formula	symmetry	case	theory	result
W3MoTe2Se2S4	P3m1	-	r²SCAN+rVV10	real dielectric function ε_1(633 nm) 18; ε″(633 nm) 8.0
monoclinic La3AuIn3	C2/m, monoclinic	-	DFT (r2SCAN)	formation energy from the elements -0.7 eV atom⁻¹
C13H19N5O3	P-1	-	r²SCAN+rVV10	electron effective mass m* 9.40 m0
hexagonal V4GaGeN2	P-6m2, hexagonal	-	DFT (r2SCAN)	volume 12 A^3/atom
orthorhombic Sr3La3Sn4	Amm2, orthorhombic	119Sn Mössbauer spectrum	DFT (r2SCAN)	average isomer shift relative to CaSnO3 or SnO2 1.89 mm/s
pyrochlore Ce2Hf2O7	-	-	r²SCAN+U shifted to the HSE06 gap	threshold energy for direct absorption of 10 per micrometer 7.14 eV; absorption coefficient at 589 nm from direct transitions 0.00 per μm; ideal solar cell efficiency η (thickness L = 0.5 μm, direct absorption) 0.2 %
CePtH5	Imm2	-	DFT (r2SCAN)	mean Bader charge on cerium atoms 1.89 e; mean Bader charge on platinum atoms -0.35 e; mean Bader charge on hydrogen atoms -0.31 e
triclinic Tl2SrCrCl6	P-1, triclinic	-	r²SCAN+U+rVV10	Cr-site μ_spin magnitude (incl. SOC) 3.44 Bohr magnetons; total spin magnetization with SOC 4.00 μB per formula unit
monoclinic Y6As3P2S	C2/m, monoclinic	-	DFT (r2SCAN)	elastic shear modulus 61.7 GPa; E-modulus 150 GPa; Poisson ratio (ν) 0.21; density 5.02 g/cm³; modulus of hydrostatic compression 87.4 GPa; universal anisotropy factor A_U 0.41
tetragonal CaNiAlSi2	I-4m2, tetragonal	-	DFT (r2SCAN)	free-carrier plasma energy without interband screening 4.31 eV; minimum Drude plasma frequency over polarization directions 3.57 eV; lowest plasmon energy 16.17 eV; interband transition threshold 0.32 eV; solar absorptivity of the opaque material 51 %; visible transmittance T_vis at a film thickness of 10 nm 28 %
monoclinic Li2PaSn3Se6	C2/m, monoclinic	-	r²SCAN+rVV10	EFG tensor eigenvalue V_zz for Li -0.021 ×10²¹ V/m²; EFG asymmetry parameter η at the Li site 0.12; absolute value of the nuclear quadrupole coupling constant of lithium 0.020 MHz; highest-frequency Li NQR line 0.010 MHz
Pt2CuGe	P4/mmm	-	DFT (r2SCAN)	plasma energy 6.12 eV; r.m.s. Fermi speed 8.15 ×10⁵ m/s; electrical resistivity times electron MFP 11.1 ×10⁻¹⁶ Ω m²; minimum unscreened plasma frequency 5.05 eV; Drude plasma energy (maximum over directions) 7.83 eV; best-axis ρλ 6.88 ×10⁻¹⁶ Ω m²
NiFe2I8	C2/m	-	r²SCAN+U+rVV10	3d orbital population per Ni atom (occupied states) 8.5; occupied Ni 3d band centre relative to the VBM -3.78 eV; 3d orbital population per Fe atom (occupied states) 6.1; occupied Fe 3d band centre relative to the VBM -5.46 eV; 5p orbital population per I atom (occupied states) 5.4; occupied I 5p band centre relative to the VBM -1.62 eV
hexagonal BaPt6B2	P6/mmm, hexagonal	-	DFT (r2SCAN)	mean Ba Bader volume 21.9 Å³; mean Pt Bader volume 20.3 Å³; mean B Bader volume 6.0 Å³
Ta3WB4	Amm2	-	DFT (r2SCAN)	lightness (L*) 79; a* value -1; CIELAB yellow-blue coordinate b* 8; CIELAB chroma C* 8
trigonal Na2CoAuH6	P-3m1, trigonal	-	DFT (r2SCAN)	electron effective mass m* 0.57 m0
rhombohedral Y2MgCoO6	R-3, rhombohedral	-	r²SCAN+U shifted to the HSE06 gap	refractive index perpendicular to the c axis at 589 nm 2.43; index of refraction for c-polarized light (589 nm) 2.42
cubic La4Rh7Ga6	Im-3m, cubic	-	DFT (r2SCAN)	4s orbital population per Ga atom (occupied states) 1.2; centroid of the occupied Ga 4s PDOS (E_F = 0) -6.38 eV; 4p orbital population per Ga atom (occupied states) 2.0; centroid of the occupied Ga 4p PDOS (E_F = 0) -2.51 eV
tetragonal Na2La2Ti3O10	I4/mmm, tetragonal	-	DFT (r2SCAN)	K/G 2.00; speed of sound (longitudinal) 6.75 km/s; S-wave velocity V_S 3.70 km/s; average sound velocity 4.12 km/s; characteristic Debye temperature Θ 530 K; minimum lattice thermal conductivity κ_min 1.5 W/(m K)
monoclinic Ni4AlSi2	P2_1/m, monoclinic	-	DFT (r2SCAN)	width of the hyperbolic region 0.00 eV; mean imaginary part of the interband dielectric function from 800 to 2500 nm 37
tetragonal PaBr4F	I4/m, tetragonal	-	r²SCAN+rVV10 shifted to the HSE06 gap	threshold energy for direct absorption of 1 per micrometer 3.36 eV; calculated absorption onset relative to the band gap 0.17 eV; threshold energy for direct absorption of 10 per micrometer 3.55 eV; absorption coefficient at 589 nm from direct transitions 0.00 per μm; ideal solar cell efficiency η (thickness L = 0.5 μm, direct absorption) 1.7 %
Sr2Pt3InGe4	P-4m2	-	DFT (r2SCAN)	interband contribution to ε_2 at 3 eV 8.6; interband contribution to ε_2 at 5 eV 7.4
rhombohedral Zr3Cu2Al7	R-3m, rhombohedral	-	DFT (r2SCAN)	first-neighbor distance r(Cu–Al) 2.47 Å; minimum Al–Al interatomic distance 2.60 Å; first-neighbor distance r(Zr–Cu) 3.05 Å; first-neighbor distance r(Zr–Al) 3.06 Å
rhombohedral Ba8BiSb3I4	R-3m, rhombohedral	-	r²SCAN+rVV10	formation energy from the elements -1.6 eV atom⁻¹